First-principles data

crystal	theory	interface energy [J/m²]
Si (111) contacted by Co2Si, with segregated Se	DFT-r2SCAN	0.28
Si (001) contacted by GdSi2, with segregated Se	DFT-r2SCAN	0.36
AlAs (001) contacted by LaRh3	DFT-r2SCAN	-0.28
β-Ga2O3 (001) contacted by Er	DFT-r2SCAN	-6.68
O-terminated diamond (110) contacted by NbGe2	DFT-r2SCAN	-0.99
3C-SiC (110) contacted by AuIn2	DFT-r2SCAN	2.26
AlGaN2 (10-10) contacted by Mg	DFT-r2SCAN	0.09
4H-SiC (0001) contacted by LaCu2	DFT-r2SCAN	1.29
InP (001) contacted by ZrSi2	DFT-r2SCAN	-0.11
CdS (0001) contacted by Li	DFT-r2SCAN	-4.39
AlP (110) contacted by Nb	DFT-r2SCAN	0.47
6H-SiC (0001) contacted by Sc5Si3	DFT-r2SCAN	1.39